We ran binary-encounter-Bethe (BEB) theory on G0W0 levels//ωB97X-D3(BJ) on gaseous Ga(OAc)2 (name: bis(acetato)gallium) (remark: not checked against measurements) and found that its peak position of the electron-impact ionization cross section is 88 eV.

When a monolayer of In2SeTe2 adopting the α-In2Se3 structure, layer sequence Te–In–Te–In–Se from top to bottom (the polar form is the one with its fourfold metal below, in a form with sixfold metals and the middle anion centred (AbCaB), on the polar form's lattice) is calculated with GGA-PBEsol (remark: not checked against measurements; rough, as the gap is nearly or fully closed; the gap closes away from the polar form, so it's sensitive to the k-mesh), the ΔE relative to the polar phase is 27.13 meV per 5-atom cell.

We ran rev-vdW-DF2//r²SCAN+rVV10 on CF2 on a fluorinated monoclinic ZrO2(001) slab with 7.5 F in bridging sites per nm² (coverage 0.93 per nm², intact) (remark: not checked against measurements) and found that its E_ads (negative for stable adsorption) is -1.18 eV.

When the band of the symmetric C-H stretch of CH3 bonded to C (one mode per cell) at the reacting site after the step O-MoCl4* + AlEt3 → O-MoEtCl3* + AlEt2Cl (earlier: MoCl5 binds at O-H and loses Cl as HCl) on alpha-cristobalite SiO2 (101) surface carrying 4.9 × 10¹⁴ single silanols/cm² (1.6 nm² cell) is calculated with r²SCAN+rVV10 (remark: not checked against measurements; the product may have lower forms), the IIR per cell (E ⊥ surface) is 0.3 km/mol.

When the nitrogen–zirconium complex (N_O–Zr_La) in hexagonal La2O3 (charge +3, spin 1/2, on the O site with 4 La at a mean 2.39 Å, about C1 symmetry, nucleus: La with 7 O at 2.31 to 2.94 Å and 1 N at 2.70 Å, 2.7 Å from the atom with the most spin) is calculated with HSE (remark: the isotropic part lacks core polarization), the smallest-magnitude principal value of the HFC tensor A(¹³⁹La) is 16.9 MHz, the intermediate-magnitude principal value of the HFC tensor A(¹³⁹La) is 17.8 MHz and the principal ¹³⁹La hyperfine coupling of largest magnitude is 59.3 MHz.

We ran ωB97M-V/C-PCM//B3LYP-D4 on Si–N bond cleavage in Si(NH2)3-NHBH2 (a cluster model of SiBN) by HF in aqueous solution (3 further explicit waters, etchant at 1 mol/L, associative path) (remark: this method missed its lab check; the change with temperature is unreliable; probably overstates the barrier, as another protonated group would leave first; ωB97M-V's Si-N barriers are far below those from measured etch rates) and found that its log10 k (Eyring, per bond, k in s⁻¹, 80 °C, 1 M etchant) is -0.8.

When a Ga atom (bonded to 4 O; 2.47 Å from the defect) at an O vacancy holding one H (charge +1; as H on metal; the missing O was bonded to 3 Ga; nearest metals Ga at 1.7 Å, Ga at 2.3 Å, Ga at 2.5 Å, Ga at 2.9 Å and Ga at 3.3 Å) in amorphous Ga-Zn oxide (Ga:Zn = 5:1) is calculated with r²SCAN (remark: such values missed their lab check; a learned potential made the glass), the C_Q (e²qQ/h) of ⁷¹Ga is 20.7 MHz and the asymmetry ηQ of the quadrupole coupling tensor is 0.21.

We ran PBEsol at r²SCAN's lattice on the silicon–oxygen complex (Si_Hf–O_i) in ordered Hf0.5Zr0.5O2 (Pc, no. 7) (polar orthorhombic phase, Hf and Zr in alternate (001) planes, charge +2, at a 4-fold site of O, C1 symmetry, local vibrational mode: the 3rd highest of 5, mainly a stretch of O-O) (remark: its lab check passed, but had no case like this) and found that its mode frequency (harmonic) is 893 cm-1.